Calculated properties

AlN:Sc (8.33 cat%), layered hexagonal structure with the layers fixed flat, stress-free, one quasi-random Al44Sc4N48 cell
functional: r2SCAN+rVV10
lattice parameter a: 3.326 angstrom
unit-cell edge c: 4.168 angstrom

benzaldehyde adsorbed on TiN(111), with a full layer of O in the places of the next N, and H on one O in three, coverage 1.08 per nm², intact
functional: rev-vdW-DF2
remark: not checked against measurements; an idealized termination; a bond of the surface opens
adsorption energy, defined as E(adsorbate/surface) − E(surface) − E(free adsorbate): -0.68 eV